{"formula": "trigonal ZrSnTe4", "sg": "P-3m1", "case": "substitutional Sb on the Sn site (Sb_{Sn}), 1 out of 4", "xc": "rev-vdW-DF2", "density of states within about 0.4 eV of the Fermi level [states/eV per atom]": 0.479}
{"formula": "trigonal YbMg2SbBi", "sg": "P3m1", "xc": "PW91", "remark": "doubtful: it includes the strain energy of another functional's geometry", "energy of formation [eV per atom]": -0.59}
{"formula": "cubic magnesium oxide (MgO)", "sg": "Fm-3m", "case": "(110) face, 9.0 Å thin film", "xc": "DFT-LDA", "electron affinity [eV]": 3.00, "expt.": "MgO (Fm-3m): electron affinity = 1 eV"}
{"formula": "rhombohedral LaAgF4", "sg": "R-3m", "xc": "DFT (PBEsol)", "remark": "doubtful", "hole mass (harmonic mean over directions) [m_e]": 3.581}
{"formula": "BiSb3Te6", "sg": "Cm", "case": "sheet, 1 layer", "xc": "PBE+D3(BJ)", "electron affinity [eV]": 4.20}
{"formula": "orthorhombic TaWMo2Si8", "sg": "Pmmm", "xc": "MACE-MPA-0 (machine-learned potential)", "shear modulus (Hill average) [GPa]": 174.9, "Young's modulus (Hill average) [GPa]": 425.1, "Poisson's ratio (Hill average)": 0.215}
{"formula": "Fe3Ni", "sg": "Fm-3m", "xc": "r2SCAN meta-GGA", "net moment [μB per atom]": 2.33}
{"formula": "rhombohedral HgZnSSe", "sg": "R3m", "xc": "Stillinger-Weber (force field)", "lowest optical phonon at the zone centre (negative if imaginary) [cm⁻¹]": 68.91}